DFT results

- (314̄3) twin GB in TaN (WC prototype): LAK + Landauer transport (remark: the same calculation in r2SCAN missed its lab check on pure metals' clean boundaries; a lower structure may exist; sensitive to the cell, as the crystal has few channels) specific resistance 90.1 fΩ m², mean electron reflection probability 69.9 %, Landauer conductance per area 0.007757 ×10¹⁵ S/m²